Within PET-OMAD-S (machine-learned potential), SrAuIn2Ge in I4mm is found to have an elastic constant C44 of 25.28 GPa, a Poisson's ratio (Hill average) of 0.323, a longitudinal speed of sound in a polycrystal of 3.325 km/s, a transverse speed of sound in a polycrystal of 1.700 km/s and an elastic Debye temperature of 196.6 K.
ZrHf2Al4 in I4/mmm was studied in SevenNet-0 (machine-learned potential), where its elastic constant C44 equals 11.02 GPa, its Poisson's ratio (Hill average) equals 0.389, its longitudinal speed of sound in a polycrystal equals 4.423 km/s, its transverse speed of sound in a polycrystal equals 1.886 km/s and its elastic Debye temperature equals 237.0 K.
PbSbAsO6 in P312 was studied in MACE-MPA-0 (machine-learned potential), where its elastic constant C44 equals 35.90 GPa, its Poisson's ratio (Hill average) equals 0.294, its longitudinal speed of sound in a polycrystal equals 5.007 km/s, its transverse speed of sound in a polycrystal equals 2.703 km/s and its elastic Debye temperature equals 370.3 K.
Within PET-OMat-S (machine-learned potential), Ag4ZrTe4 in I-42m is found to have an elastic constant C44 of 14.53 GPa, a Poisson's ratio (Hill average) of 0.316, a longitudinal speed of sound in a polycrystal of 2.914 km/s, a transverse speed of sound in a polycrystal of 1.510 km/s and an elastic Debye temperature of 160.2 K.
Within PET-OMAD-S (machine-learned potential), K2InSbI6 in R3 is found to have an elastic constant C44 of 3.64 GPa, a Poisson's ratio (Hill average) of 0.404, a longitudinal speed of sound in a polycrystal of 1.854 km/s, a transverse speed of sound in a polycrystal of 0.745 km/s and an elastic Debye temperature of 71.15 K.
TiCoCuAl in F-43m was studied in r2SCAN meta-GGA, where its elastic constant C44 equals 106.1 GPa, its Poisson's ratio (Hill average) equals 0.317, its longitudinal speed of sound in a polycrystal equals 6.477 km/s, its transverse speed of sound in a polycrystal equals 3.356 km/s and its elastic Debye temperature equals 479.4 K.
Within r2SCAN meta-GGA, HfPdPb in F-43m is found to have an elastic constant C44 of 61.80 GPa, a Poisson's ratio (Hill average) of 0.311, a longitudinal speed of sound in a polycrystal of 3.965 km/s, a transverse speed of sound in a polycrystal of 2.076 km/s and an elastic Debye temperature of 247.0 K.
ordered Ba0.5Sr0.5Cd in R3m was studied in MACE-MPA-0 (machine-learned potential), where its elastic constant C44 equals 8.93 GPa, its Poisson's ratio (Hill average) equals 0.264, its longitudinal speed of sound in a polycrystal equals 2.449 km/s, its transverse speed of sound in a polycrystal equals 1.386 km/s and its elastic Debye temperature equals 131.0 K.
Nb2Co3NiSi6 in R3m was studied in MACE-MPA-0 (machine-learned potential), where its elastic constant C44 equals 57.49 GPa, its Poisson's ratio (Hill average) equals 0.343, its longitudinal speed of sound in a polycrystal equals 6.713 km/s, its transverse speed of sound in a polycrystal equals 3.283 km/s and its elastic Debye temperature equals 453.1 K.
NbIrSi in P-62m was studied in MACE-MPA-0 (machine-learned potential), where its elastic constant C44 equals 131.2 GPa, its Poisson's ratio (Hill average) equals 0.319, its longitudinal speed of sound in a polycrystal equals 5.830 km/s, its transverse speed of sound in a polycrystal equals 3.004 km/s and its elastic Debye temperature equals 408.6 K.
Within MACE-MPA-0 (machine-learned potential), Ta4VTi5 in P4/mmm is found to have an elastic constant C44 of 40.70 GPa, a Poisson's ratio (Hill average) of 0.426, a longitudinal speed of sound in a polycrystal of 4.045 km/s, a transverse speed of sound in a polycrystal of 1.449 km/s and an elastic Debye temperature of 190.6 K.
L12 Ni3Pt in Pm-3m was studied in DFT (PBEsol), where its elastic constant C44 equals 142.3 GPa, its largest spin moment on one atom equals 0.679 μB, its Poisson's ratio (Hill average) equals 0.311, its longitudinal speed of sound in a polycrystal equals 5.314 km/s, its transverse speed of sound in a polycrystal equals 2.784 km/s and its elastic Debye temperature equals 408.9 K.
Within MACE-MPA-0 (machine-learned potential), Ga3Al2PSb4 in R3m is found to have an elastic constant C44 of 24.01 GPa, a Poisson's ratio (Hill average) of 0.289, a Vickers hardness (empirical estimate) of 4.028 GPa, a longitudinal speed of sound in a polycrystal of 4.415 km/s, a transverse speed of sound in a polycrystal of 2.404 km/s and an elastic Debye temperature of 262.6 K.
Hf2VRu in P4/mmm was studied in MACE-MPA-0 (machine-learned potential) (remark: not the ground state), where its elastic constant C44 equals 52.74 GPa, its Poisson's ratio (Hill average) equals 0.306, its longitudinal speed of sound in a polycrystal equals 4.379 km/s, its transverse speed of sound in a polycrystal equals 2.316 km/s and its elastic Debye temperature equals 296.3 K.
Within MACE-MPA-0 (machine-learned potential), TlHBr2 in I4/mcm is found to have an elastic constant C44 of 4.96 GPa, a Poisson's ratio (Hill average) of 0.325, a longitudinal speed of sound in a polycrystal of 2.171 km/s, a transverse speed of sound in a polycrystal of 1.105 km/s and an elastic Debye temperature of 118.0 K.
Within PET-MAD-S 1.6 (machine-learned potential), MgZrN2 in P3m1 is found to have an elastic constant C44 of 35.86 GPa, a Poisson's ratio (Hill average) of 0.308, a longitudinal speed of sound in a polycrystal of 7.450 km/s, a transverse speed of sound in a polycrystal of 3.924 km/s and an elastic Debye temperature of 559.8 K.
MgCdY6Al4 in P4/mmm was studied in MACE-MPA-0 (machine-learned potential), where its elastic constant C44 equals 51.20 GPa, its Poisson's ratio (Hill average) equals 0.261, its longitudinal speed of sound in a polycrystal equals 4.722 km/s, its transverse speed of sound in a polycrystal equals 2.687 km/s and its elastic Debye temperature equals 304.9 K.
W2Al3C5 in R-3m was studied in PET-OMat-S (machine-learned potential), where its elastic constant C44 equals 73.55 GPa, its Poisson's ratio (Hill average) equals 0.316, its longitudinal speed of sound in a polycrystal equals 6.586 km/s, its transverse speed of sound in a polycrystal equals 3.413 km/s and its elastic Debye temperature equals 525.3 K.
Within PET-OMAD-S+D3(BJ) (machine-learned potential), ordered In0.8Ga0.2N in I-4m2 is found to have an elastic constant C44 of 77.76 GPa, a Poisson's ratio (Hill average) of 0.331, a Vickers hardness (empirical estimate) of 8.364 GPa, a longitudinal speed of sound in a polycrystal of 5.623 km/s, a transverse speed of sound in a polycrystal of 2.827 km/s and an elastic Debye temperature of 388.4 K.
Ta7Ni6 in R-3m was studied in MACE-MPA-0 (machine-learned potential), where its elastic constant C44 equals 67.83 GPa, its Poisson's ratio (Hill average) equals 0.335, its longitudinal speed of sound in a polycrystal equals 4.784 km/s, its transverse speed of sound in a polycrystal equals 2.385 km/s and its elastic Debye temperature equals 325.8 K.
Within EAM (force field), Al4W2Mo3 in P-3m1 is found to have an elastic constant C44 of 52.99 GPa, a Poisson's ratio (Hill average) of 0.341, a longitudinal speed of sound in a polycrystal of 5.418 km/s, a transverse speed of sound in a polycrystal of 2.663 km/s and an elastic Debye temperature of 350.5 K.
Within SevenNet-0 (machine-learned potential), Pd4FeNi4 in I4/mmm is found to have an elastic constant C44 of 84.73 GPa, a Poisson's ratio (Hill average) of 0.380, a longitudinal speed of sound in a polycrystal of 4.697 km/s, a transverse speed of sound in a polycrystal of 2.069 km/s and an elastic Debye temperature of 295.4 K.
Within SevenNet-0 (machine-learned potential), Co8PtIr in P3m1 is found to have an elastic constant C44 of 53.40 GPa, a Poisson's ratio (Hill average) of 0.359, a longitudinal speed of sound in a polycrystal of 5.162 km/s, a transverse speed of sound in a polycrystal of 2.419 km/s and an elastic Debye temperature of 354.4 K.
Within PET-OMat-S (machine-learned potential), LaCoIn6 in P4/mmm is found to have an elastic constant C44 of 26.01 GPa, a Poisson's ratio (Hill average) of 0.298, a longitudinal speed of sound in a polycrystal of 3.666 km/s, a transverse speed of sound in a polycrystal of 1.966 km/s and an elastic Debye temperature of 224.1 K.